Calculated properties

compound  symmetry  case  functional  ²⁷Al CQ [MHz]  ηQ  atomic spin population (Voronoi partitioning) [electrons]
α-alumina  No. 167  Al-site Hf, charge 0, spin 1/2, about C3 symmetry, nucleus: Al with 6 O at 1.85 to 1.99 Å, 5.02 Å from the atom with the most spin, mean of 3 alike  HSE06 hybrid DFT  2.49  0.19  0.001